According to r2SCAN+rVV10, the reaction O-GaEt2* + O3 → O-GaEt(CH2CH2-OOOH)* (oxidant's insertion; following O-H* + GaEt3 → O-GaEt2* + C2H6; the grafted Ga is bonded to one O and one OH of the surface) on hydroxyl-covered β-Ga₂O₃(010) surface bearing 5.8 terminal and 5.8 bridging OH groups nm⁻² (1.37 nm² cell) has a C–O distance for the bond formed in the reaction, in the product of 1.44 angstrom and a H–O distance for the bond formed in the reaction, in the product of 0.98 angstrom.